Calculations on K2TaAlO6 (Fm-3m) (-3% [001] uniaxial strain) with HISS yield a mean density of states in a window of roughly ±0.2 eV centred on E_F of 0.434 states/eV per atom, a strain energy of 9.533 meV per atom and a stress along the uniaxial loading direction (positive for tension) of -9.375 GPa.
With PET-OMAD-S (machine-learned potential), we obtain for Hf2InN (R3m) a Hill-averaged shear modulus G_H of 71.69 GPa, a VRH-averaged elastic modulus E of 183.6 GPa, an elastic stiffness coefficient c11 of 234.6 GPa, an elastic stiffness coefficient c12 of 77.62 GPa, an elastic stiffness coefficient c13 of 101.0 GPa and an elastic stiffness coefficient c33 of 229.0 GPa.
With SevenNet-l3i5 (machine-learned potential), we obtain for Co4PtAl5 (P4/mmm) (+1.6% biaxial strain in the (001) plane, other dimensions held) a strain energy of 7.336 meV per atom and a mean in-plane stress (negative in compression) of 5.824 GPa.
Calculations on β-KrF2 (pressurized to 3 GPa) with r2SCAN+D3(BJ) yield a hole effective mass (harmonic mean over directions) of 1.714 m0.
Calculations on PdAuSb2 (P-3m1) (pressurized to 2 GPa) with HSE06 yield a mean density of states in a window of roughly ±0.2 eV centred on E_F of 0.323 states/eV per atom and an average Fermi velocity of 9.117 10⁵ m/s.
With r2SCAN, we obtain for ordered Ta0.8Nb0.2W (P4/mmm) a mean density of states in a window of roughly ±0.2 eV centred on E_F of 0.693 states/eV per atom.
With PBEsol, we obtain for ZrFeOs2B2 (Cmmm) (parallel spin alignment) an a of 5.439 Å, a unit cell dimension b of 8.829 Å, a c lattice constant of 2.981 Å, a ρ_calc of 12.74 g/cm^3 and an average distance from each atom to its closest neighbor of 2.243 Å.
With HISS+SOC, we obtain for TaRu2Al5 (I4/mmm) (at 6 GPa) a mean density of states in a window of roughly ±0.2 eV centred on E_F of 0.444 states/eV per atom.
With PET-OMAD-S (machine-learned potential), we obtain for Sn2Zn2SeTe3 (I4/mmm) a bulk elastic modulus of 54 GPa.
With r2SCAN, we obtain for Mg5Zr4 (I4/mmm) (biaxial ε_∥ = -2%, (110) plane) a strain component in the direction normal to (110) of 2.095 %.
With AM05, we obtain for FeBiO (R-3m) (remark: doubtful) a spin polarization near E_F of -43.38 %.
Calculations on C10H8N6 (P21) (pressurized to 0.5 GPa) with rVV10 (remark: doubtful) yield a hole effective mass (harmonic mean over directions) of 6.805 m0.
Calculations on Hf4Pt4BiSb3 (Fmm2) with rVV10 yield a volume of 24 Å3/atom.
With PBEsol, we obtain for LuSiO (R-3m) a wavenumber of the lowest-lying optical phonon at the Brillouin zone centre (negative if imaginary) of 93.95 cm-1, an onset energy of strong light absorption (abs. coeff. 10/μm) of 1.809 eV, a reflectance at 589 nm of 39.56 %, an index of refraction n for 589 nm light of 4.162, an imaginary part of the refractive index at 589 nm of 0.948 and an index of refraction n for 193 nm light of 1.368.
With PET-OMat-S (machine-learned potential), we obtain for Sc4PtZnAlGa (R3m) a ΔE_f of -0.7 eV/atom.
With PBEsol+DMFT, we obtain for LaMnGe (P4/nmm) (+1% [001] uniaxial strain) a largest long-lived d-shell local moment in the paramagnetic state of 2.528 Bohr magnetons and a largest instantaneous d-electron local moment of 2.999 Bohr magnetons.